First-principles data

Formula & Symmetry & System & Theory & a-axis length [Å] & Lattice constant c [Å] & ⟨d$_{NN}$⟩ (dopant site, 4-fold coordination) [Å] & Change in cell volume per atom [%] \\
\hline
β-Si3N4 & P63/m & Sb substituting for Si, 1 in 12 & PBE & 7.795 & 2.987 & 2.049 & 4.649 \\